Computed values

baddeleyite-type HfO2, (S_{O} + v_{O}) complex by DFT-r2SCAN (remark: a level of S_O–v_O may be missing) -> complex binding energy (S_{O}²⁺ + v_{O}²⁺ ⇌ (S_{O}-v_{O})⁴⁺, positive if bound) 0.55 eV, complex binding energy (S_{O}⁰ + v_{O}²⁺ ⇌ (S_{O}-v_{O})²⁺, positive if bound) 1.37 eV, complex binding energy (S_{O}⁰ + v_{O}⁺ ⇌ (S_{O}-v_{O})⁺, positive if bound) 0.75 eV, complex binding energy (S_{O}⁰ + v_{O}⁰ ⇌ (S_{O}-v_{O})⁰, positive if bound) 0.34 eV, complex binding energy (S_{O}⁻ + v_{O}⁻ ⇌ (S_{O}-v_{O})²⁻, positive if bound) 0.45 eV